Q: What does rev-vdW-DF2 give for Cd4GeSiO8 (space group P2/m, no. 10) (+2.4% biaxial strain in the (010) plane)?
A: The hole effective mass (harmonic mean over directions) is 1.786 m0, the strain-induced change in total energy is 13.10 meV per atom and the average of the two in-plane principal stresses (tension taken as positive) is 7.240 GPa.

Q: What does r2SCAN give for MoWN4 (space group P-6m2, no. 187) (+3% biaxial strain in the (11-20) plane)?
A: The hole effective mass (harmonic mean over directions) is 0.438 m0, the strain-induced change in total energy is 43.85 meV per atom and the average of the two in-plane principal stresses (tension taken as positive) is 23.75 GPa.

Task: estimate the PBEsol result for Cu2MoO4 (space group C2/c, no. 15) (remark: doubtful).
Answer: hole effective mass (harmonic mean over directions) 2.226 m0

Task: estimate the LDA result for KIrSe2 (space group R-3m, no. 166) (on the lattice of KIrS2).
Answer: hole effective mass (harmonic mean over directions) 0.608 m0

Task: estimate the SCC-DFTB+LJ (tight binding) result for C22H12S2 (space group P21) (at 4 GPa).
Answer: hole effective mass (harmonic mean over directions) 3.848 m0

Q: What does vdW-DF-cx give for F (space group I4/m, no. 87) (at 4 GPa)?
A: The hole effective mass (harmonic mean over directions) is 4.275 m0.

Q: What does LDA give for a sheet of Hg6TeS3Se2 (+0.8% biaxial strain in its plane)?
A: The hole effective mass (harmonic mean over directions) is 0.245 m0.

Task: estimate the PBEsol result for NaLi2Rh3S6 (space group R-3).
Answer: hole effective mass (harmonic mean over directions) 1.249 m0

Q: What does r2SCAN give for Tl3Bi3Te5Se (space group Cm, no. 8)?
A: The hole effective mass (harmonic mean over directions) is 0.207 m0, the modulus of rigidity (Hill average) is 14.56 GPa, the E_VRH is 37.67 GPa, the VRH Poisson's ratio is 0.294 and the vL (polycrystal) is 2.547 km/s.

Task: estimate the HSE06+D3(BJ) result for C4H16Cl6N2Pt (space group Immm) (-2.4% uniaxial strain along [100]) (remark: doubtful).
Answer: hole effective mass (harmonic mean over directions) 5.726 m0

Q: What does r2SCAN give for BaTa2As2O11 (space group R-3m, no. 166) (+4.5% shear strain between [1-100] and [11-20]) (remark: doubtful)?
A: The hole effective mass (harmonic mean over directions) is 1.548 m0.

Task: estimate the r2SCAN result for K5AuCl4 (space group C2/m, no. 12).
Answer: hole effective mass (harmonic mean over directions) 2.137 m0

Q: What does optPBE-vdW give for C4H4AlI3N2 (space group P-1, no. 2) (on the lattice of C4H4GaI3N2) (remark: doubtful)?
A: The hole effective mass (harmonic mean over directions) is 2.345 m0.

Task: estimate the rVV10 result for C6H2Cl2O4 (space group P21/c, no. 14) (at 1.5 GPa).
Answer: hole effective mass (harmonic mean over directions) 2.469 m0

Q: What does v2-sregTM give for CaZrO3 (space group R-3c, no. 167)?
A: The hole effective mass (harmonic mean over directions) is 0.772 m0.

Task: estimate the PBEsol result for Ba3V2O8 (space group R-3m, no. 166) (+1% biaxial strain in the (0001) plane).
Answer: hole effective mass (harmonic mean over directions) 2.210 m0, strain-induced change in total energy 0.946 meV per atom and average of the two in-plane principal stresses (tension taken as positive) 1.190 GPa

Q: What does HSE06 give for BaTiO3 (space group Amm2) (+1.8% shear strain between [001] and [010]) (remark: doubtful)?
A: The hole effective mass (harmonic mean over directions) is 1.224 m0.

Q: What does HSEsol+SOC give for NaBa4Ta3O12 (space group Im-3m) (+1.5% shear strain between [110] and [001]) (remark: doubtful: the result may have an error that comes from the set-up or the analysis)?
A: The hole effective mass (harmonic mean over directions) is 0.939 m0.

Task: estimate the r2SCAN result for Ba2YAgO4 (space group P4/mmm, no. 123).
Answer: hole effective mass (harmonic mean over directions) 0.876 m0

Task: estimate the LDA result for Pb3SnHf2O9 (space group P4/mmm) (at 1.5 GPa).
Answer: hole effective mass (harmonic mean over directions) 1.711 m0

Task: estimate the HSEsol+SOC result for C2H6Hg2O6S2 (space group C2/c, no. 15) (at 4.5 GPa) (remark: doubtful).
Answer: hole effective mass (harmonic mean over directions) 1.343 m0

Q: What does LDA give for CaTiO3 (space group P4mm, no. 99) (remark: doubtful)?
A: The hole effective mass (harmonic mean over directions) is 1.465 m0.

Task: estimate the WC result for Pb4ZnS5 (space group I4, no. 79) (remark: doubtful).
Answer: hole effective mass (harmonic mean over directions) 0.467 m0

Task: estimate the WC result for SrCaTi4O10 (space group P1, no. 1) (-2% biaxial strain in the (100) plane) (remark: doubtful).
Answer: hole effective mass (harmonic mean over directions) 3.863 m0